At the DFT-HSE06 level, an Al atom (bonded to 2 O at 1.78 to 1.82 Å, 1 F at 1.88 Å and 1 As at 2.45 Å; bonded to the added F; 1.1 Å into the amorphous Al2O3 from the interface) at an O vacancy with added F (charge +1; 0.9 Å into the amorphous Al2O3 from the interface) in a stack of Al₂O₃ film on the As-terminated In₀.₅Ga₀.₅As(001) substrate (remark: one small model of the interface; the alloy is an ordered stand-in) shows an Al IAO charge (ground state) of 1.10 e. According to DFT-r2SCAN, cubic Ru (ruthenium metal) (space group Fm-3m) (sheared along [11-2] on the (111) plane with hydrostatic pressure held at 8 GPa, remaining stresses relaxed, stress and strain referenced to the hydrostatically compressed crystal) (remark: not checked against measurements; approximate; only a few wavevectors were tested) has a critical true stress σ_c (phonon instability occurs first) of 16.0 GPa and a γ_eng at first instability of 10.1 %. According to DFT-PBEsol, the band of the antisymmetric Al-O stretch of OH bonded to three Al (mixed with the bend of OH bonded to Al; motion of the slab's own bonds; 9 modes per cell) on hydroxylated α-Al₂O₃(0001) with terminal and bridging OH densities of 5.1 and 5.1 nm⁻² (1.4 nm² surface cell) has an average bond length for the stretching mode of 1.852 Å. At the DFT-r2SCAN level, a gallium dangling bond back-bonded to three N atoms with an F atom added, near the interface of Si₃N₄ on the polar faces of Al₀.₂₅Ga₀.₇₅N (0.6 Å from interface 1 on the Al₀.₂₅Ga₀.₇₅N side, metal-face Al₀.₂₅Ga₀.₇₅N(0001) in contact with Si₃N₄) (remark: one site in one model; the defect moves or rebonds away from this site; the site was built around H, so may be tight; a lower structure may be missing; the passivant also bonds to other atoms; not checked against measurements) shows a F binding energy relative to the gas-phase atom (positive when bound, electron chemical potential at the Al₀.₂₅Ga₀.₇₅N CBM) of 5.28 eV. At the HISS level, an S vacancy with added NH near the interface of amorphous HfO2 on monolayer MoS2 (1.5 Å into the monolayer MoS2 from interface 1) (remark: one site in one model; the passivant doesn't stay bonded at the defect; includes a wider rearrangement of the stack; not checked against measurements) shows a passivation reaction energy (negative if exothermic) exchanging atoms with N2 molecules and H2 molecules (Fermi level at mid-gap of monolayer MoS2) of -3.18 eV and a passivation reaction energy (negative if exothermic) from NH3, releasing H2 (Fermi level at mid-gap of monolayer MoS2) of -1.95 eV. According to r²SCAN+rVV10, Hf₀.₅Zr₀.₅O₂ + 12.5 at.% Gd (cation basis), orthorhombic Pbca, antipolar, with 3.12% of O sites empty to balance the dopant charge (on a (001) polar-phase template at -2% epitaxial strain, in its own energetically favored orientation, one Hf₁₄Zr₁₄Gd₄O₆₂ quasirandom configuration) has an effective coordination number of O of 3.3 and a mean interatomic distance from O to its bonded neighbors of 2.142 Å. At the DFT-r2SCAN level, oxygen vacancy near the a-Al₂O₃/a-SiO₂ interface (6.1 Å into the amorphous SiO2 from interface 1, total charge +1, reaction: among the atoms of Si-H-Si, a step that breaks Si-H and forms O-H) (remark: one path at one site in one model; a more direct path may be much lower; may include a change elsewhere in the stack; more than one step, with one saddle converged; only H's modes are counted; not checked against measurements) shows a ZPE correction to E_a,fwd with ordinary hydrogen (protium) of -0.094 eV, a zero-point vibrational energy (ZPVE) correction to the forward barrier height, deuterium case of -0.066 eV, a ZPE(transition state) − ZPE(final state) for hydrogen of -0.163 eV, a ZPVE correction to the reverse reaction barrier with D of -0.115 eV, a reaction ZPE change, products minus reactants, with ¹H of 0.069 eV and a ZPE(final state) − ZPE(initial state), D isotope of 0.048 eV. According to RPBE on rescaled r²SCAN geometries, the V_Ta–Cl complex in hexagonal TaSi₂ (tantalum disilicide) (space group P6₂22) (Cl coordinated by 5 Si and 1 Ta, vacancy formation energy included, Cl referenced to Cl₂ gas and removed Ta to elemental Ta) (remark: not checked against measurements) has a dissolution energy neglecting zero-point vibrations of 5.75 eV and a ZPE-corrected solution energy (ZPE from r2SCAN) of 5.78 eV. At the r²SCAN with HSE06 band edges level, Er on Zn's site in zinc-blende ZnSe (space group F-43m) (with the pure elements as reservoirs) (remark: the guest's 4f shell is frozen; not checked against measurements) shows a defect formation energy with E_F halfway between the VBM and CBM of -1.81 eV and a favoured charge state with the Fermi energy at the middle of the band gap of 1 e. According to r²SCAN+rVV10 on r²SCAN geometries, the recoil ejection of S from the surface of (111) surface of copper, initially bare, with 4.6 sulfur atoms added per square nanometer (T = 0 K, cell area A = 0.66 nm², outward recoil ⊥ surface, outermost S bound to 3 substrate Cu atoms) (remark: the same calculation in r2SCAN missed its lab check on differences between elements' cohesive energies) has an unrelaxed binding energy of S (cost of removal as a neutral atom, all atoms fixed) of 4.75 eV. At the transition-state theory on HSE06-D3(BJ)//r²SCAN+rVV10 level, the ligand transfer Cl* + HBr → Br* + HCl, which hands Br to a top Cu atom (originally bonded to 3 Cl) on (110) CuCl (1.60 nm² supercell) (remark: r2SCAN+rVV10 missed its lab check on barriers; a lower path may exist; the whole slab distorted, so it may not be the real surface) shows a base-10 logarithm of the forward rate per unoccupied site in s⁻¹, from the gas at 1 Torr, 150 °C of 1.7, a base-10 logarithm of the forward rate per unoccupied site in s⁻¹, from the gas at 1 Torr, 250 °C of 1.8, a base-10 logarithm of the forward rate per unoccupied site in s⁻¹, from the gas at 1 Torr, 350 °C of 1.9, a log10(k/s⁻¹) from the adsorbed state at 150 °C of 7.0, a log10(k/s⁻¹) from the adsorbed state at 250 °C of 7.9 and a log10(k/s⁻¹) from the adsorbed state at 350 °C of 8.6. At the DFT-r2SCAN level, an O atom (bonded to 3 Ga; 2.28 Å from the defect) at interstitial H (charge -1; as H on metal; nearest metals In at 1.8 Å, In at 1.9 Å, Ga at 2.6 Å, Ga at 3.0 Å and Ga at 3.1 Å) in amorphous In-Ga oxide (In:Ga = 1:2) (remark: such values missed their lab check; a learned potential made the glass; usually not the lowest form at this charge; includes a lasting rearrangement of the glass) shows a ¹⁷O QCC (C_Q) of 6.74 MHz and a quadrupolar asymmetry of 0.25.